Simulation summary

(001) monoclinic RhBi2 surface, 9.3 Å thick film; r2SCAN+D3(BJ)-ATM; surface energy 0.9 J/m²
(001) Ni5Si surface (space group Pmmn), 9.8 Å thick film; HSE06 (remark: doubtful: the cells may be in different spin or electronic states, so their differences needn't come from the stated change); density of states within about 0.2 eV of the Fermi level 0.256 states/eV per atom; spin polarisation near the Fermi level -7.91 %; largest spin moment on one atom 0.875 μB
Sc2IrNi3 (space group R-3m), Lu substituting for Sc, 1 in 8; HSE06; density of states within about 0.4 eV of the Fermi level 0.589 states/eV per atom
TiNbCo4Ag2 (space group P-4m2); r2SCAN (remark: doubtful); density of states within about 0.4 eV of the Fermi level 0.662 states/eV per atom; spin polarisation near the Fermi level -21.14 %; largest spin moment on one atom 1.301 μB